DFT results

| formula | symmetry | method | density of states within about 0.2 eV of the Fermi level [states/eV per atom] |
|---|---|---|---|
| Nb5Pb | Cmmm | DFT (LDA) | 0.836 |